Computed values

[HSE06+D3] carbon dioxide phase I, at 4 GPa: conduction-band effective mass = 0.74 m_e
[PBEsol] Rb2ZnF2I2 [I4/mmm, tetragonal] (remark: without LO-TO splitting): ω_max(Γ) = 228 1/cm
[TPSS] lanthanum yttrium oxide [R-3, rhombohedral]: computed energy band gap = 4.21 eV
[r²SCAN+SOC] NbW2Mo8 [C2/m, monoclinic], -0.8% (010) biaxial strain: density of states within about 0.4 eV of the Fermi energy = 0.501 states/eV per atom
[PBEsol] GaAl2C [P63/mmc]: bulk modulus B0 = 111 GPa
[HSE06] B2PAs [I-42d, tetragonal], uniaxially strained by -0.8% along [001]: avg. transverse strain εT = 0.154 %
[revPBE0] HfGeSeTe3 [Cmc21, orthorhombic]: computed energy band gap = 1.57 eV
[r2SCAN] La2CuAu3Sn4 [P-4m2], -0.8% biaxial strain in the (110) plane: density of states within about 0.2 eV of the Fermi energy = 0.363 states/eV per atom, elastic strain energy = 1.429 meV atom⁻¹, avg. in-plane stress (+ = tension) = -1.086 GPa
[PBEsol] Mo5Ge3 [I4/mcm, tetragonal], uniaxially strained by +1.5% along [001]: cell volume per atom = 14.9 A^3/atom
[HSE12s] V2IrCo [R-3m, rhombohedral] (remark: not the ground state): magnetic moment = 0.89 Bohr magnetons per atom
[DD-r²SCANH] C3F6 [P-1, triclinic], at 2 GPa: computed energy band gap = 9.62 eV
[HSE06] PbIn2O4 [Fd-3m, cubic], constrained to the CaIn2O4 lattice: average nearest-neighbor distance = 2.186 angstrom, ⟨d⟩ from the Pb site to its 4 NNs = 2.298 angstrom